{"compound": "monoclinic ZrO2", "space_group": "No. 14", "system": "Zr_i defect, charge +1, spin 1/2, about C1 symmetry, nucleus: Zr with 7 O at 2.13 to 2.29 Å and 1 Zr at 2.76 Å, 2.76 Å from the atom with the most spin", "method": "DD-PBE0 on HSE06 geometries", "remark": "hardly checked against measurements for such a metal; the orbital term is left out, and may be large; the isotropic part lacks core polarization", "⁹¹Zr anisotropic hyperfine coupling constant b (A∥ = a + 2b) [MHz]": -14.0}